Computed values

At the r2SCAN level, Y2AgAu3 in P4mm shows a width of hyperbolic range of 0.00 eV and a mean interband ε2 from 800 to 2500 nm of 13.